First-principles data

Task: estimate the PBE0@PBE result for Zn₃S₂Se(112̄0) (P3m1, trigonal) (5.8 Å thick film).
Answer: calculated band gap 3.99 eV

Task: estimate the PBE0 result for YSc₃AlGaN₆ (C2, monoclinic).
Answer: calculated band gap 2.84 eV

Task: estimate the HSE06@PBE result for Cd2SSe (P3m1).
Answer: calculated band gap 1.50 eV

Q: What does r2SCAN+D3(BJ) give for a sheet of AlSe (C2/m) (2 layers)?
A: The calculated band gap is 1.78 eV.

Q: What does HSE06+D3(BJ) give for LiInTe₂ (P3m1, trigonal)?
A: The calculated band gap is 0.69 eV.
Measurements on LiInTe2 (tetragonal, I-42d) find a band gap of 1.5 eV (direct).

Task: estimate the vdW-DF-C09 result for MgAl₂(112̄0) (P3̄m1, trigonal) (5.9 Å thick film).
Answer: calculated band gap 0.00 eV

Task: estimate the LDA result for MgAl (Pmma).
Answer: calculated band gap 0.00 eV
As measured, MgAl (phase not stated) has a band gap of 0 eV (metallic, no gap).

Q: What does SCAN give for ordered Sc₀.₅Ga₀.₅N(112̄0) (P3m1, trigonal) (10.2 Å thick film)?
A: The calculated band gap is 2.15 eV.

Q: What does HSE06 give for SnSi₂Ge₃ (I4̄m2, tetragonal)?
A: The calculated band gap is 0.82 eV.

Task: estimate the HSE06 result for RbZnCl₃ (P6₃/mmc, hexagonal).
Answer: calculated band gap 5.58 eV

Task: estimate the optB88-vdW result for CoNiAl₂(100) (P2₁, monoclinic) (4.6 Å thick film).
Answer: calculated band gap 0.00 eV

Q: What does HSE06@PBE give for SrCdZnAs₂(112̄0) (P3m1, trigonal) (8.6 Å thick film)?
A: The calculated band gap is 1.20 eV.

Task: estimate the rVV10 result for MnSb2F12 (P-1).
Answer: calculated band gap 1.06 eV

Q: What does PBE give for the (110) surface of Cs2BrI (P4/mmm) (12.4 Å film)?
A: The calculated band gap is 3.62 eV.

Q: What does GW (G0W0@PBE) give for ordered AlAs₀.₅P₀.₅ (P4̄m2, tetragonal)?
A: The calculated band gap is 1.83 eV.

Q: What does PBE0 give for La₂AlGaO₆ (R3̄, rhombohedral)?
A: The calculated band gap is 6.73 eV.